Computed values

MnF6 in R-3 was studied in PBEsol+SOC, where its net magnetic moment equals 0.14 μB/atom.
V6MnCo in Cmmm (Cmmm order) was studied in DFT-HSE06 (remark: doubtful: it includes the strain energy of another functional's geometry), where its formation energy equals 0.13 eV/atom.
La2TaNbO8 in C2 was studied in DFT-PBEsol, where its shortest distance from O to its first shell of neighbours equals 1.853 Å and its longest distance from O to its first shell of neighbours equals 1.935 Å.
SrCu2GeSb2 in P-3m1 was studied in PET-MAD-S 1.6 (machine-learned potential), where its formation energy equals -0.21 eV/atom.
Within DFT (LDA), C2N2Te3 in Pnma is found to have a theoretical band gap of 1.30 eV.
Bi4STe5 in Cm ([010]–[001] shear strain: +1.5%) was studied in HSE06+D3(BJ), where its theoretical band gap equals 0.88 eV.
NaAgBaFeV2O8 in P3m1 (biaxially strained by -1% in the (0001) plane) was studied in DFT-HSE06, where its volume equals 13.0 Å³/atom.
BaPdBi2 in Cmcm was studied in HISS, where its volume equals 30.6 Å³/atom.
Within DFT-PBEsol, Cd3Mg2Te5 in R3m (biaxially strained by +1.6% in the (0001) plane) is found to have a volume of 34.5 Å³/atom.
Within DFT-r2SCAN, C6H14O5 in C2 (under 3 GPa pressure) is found to have a mean electron effective mass of 3.13 m_e.
pyrite-type GeN2 (uniaxially strained by -3% along [111], zero transverse strain) was studied in DFT (LDA), where its mean electron effective mass equals 0.47 m_e.
ScCuS2O8 in C2/m was studied in PBEsol+U (remark: doubtful), where its mean electron effective mass equals 2.45 m_e.